NbO₂ (space group Pbca) was studied in MACE-MPA-0 (machine-learned potential), where its energy relative to the I41/a phase equals 56.22 meV atom⁻¹.